Computed values

oxygen vacancy (V_O) close to the interface between amorphous HfO2 and amorphous In2O3 (within a-In2O3, 3.7 Å beyond interface 1, first shell of 3 In) was studied in HSE06 (remark: one site in one model; one charge is only metastable; the glass itself may hold the carrier; a lower structure may be missing; this method missed its lab check; includes rebonding), where its vertical level above valence band of amorphous In2O3 (charge +1 to +2) equals 1.40 eV, its relaxation energy after the vertical transition (charge +1 to +2) equals 1.06 eV and its mass-weighted displacement ΔQ between the charge states (+2/+1) equals 11.6 amu^½ Å.